Computed values

| compound | space group | system | functional | result |
|---|---|---|---|---|
| Sr2SnI6 | C2/m, monoclinic | biaxially strained by +1.5% in the (001) plane | r²SCAN+D3(BJ) | first-shell I bond distance (max.) 3.297 Å; lattice strain Δd/d0 of the (001) planes -1.162 % |
| AlBr2I | P-1, triclinic | external pressure of 2 GPa | r²SCAN+D3(BJ) | first-shell I bond distance (max.) 2.464 Å; ΔV/V0 -17.55 % |